DFT results

Ba2SrSc2O6 [I4/mmm], CB electrons; r2SCAN + spin-orbit coupling; Seebeck coefficient at 900 K (doping 1e+18 per cm³) -660 μV/K; Seebeck coefficient at 900 K (doping 1e+19 per cm³) -462 μV/K; Seebeck coefficient at 900 K (doping 1e+20 per cm³) -264 μV/K; Seebeck coefficient at 900 K (doping 1e+21 per cm³) -79 μV/K